{"compound": "N on O's site in amorphous In-Ga oxide (In:Ga = 1:1)", "system": "at an O site originally bonded to Ga at 1.89 Å, Ga at 1.92 Å, In at 2.16 Å, Ga at 2.20 Å, Fermi level at the conduction band minimum, against ½N2 and ½O2", "method": "HSE", "remark": "a learned potential made the glass; not checked against measurements, and a related check on crystals missed; one site in one model", "formation energy (charge -1) [eV]": 3.87}
{"compound": "peroxo defect of charge +2 arising from hole self-trapping in noncrystalline In-Zn oxide (In:Zn molar ratio 1:2)", "system": "on atoms within a few Å of an O site at the top of the valence band, originally bonded to Zn at 1.99 Å, In at 2.12 Å, In at 2.41 Å, Zn at 2.49 Å, Fermi level at the conduction band minimum, against the perfect film", "method": "r²SCAN", "remark": "a learned potential made the glass; not checked against measurements, and a related check on crystals missed; one site in one model; the holes would rather be in the valence band", "formation energy (charge +2) [eV]": 2.19}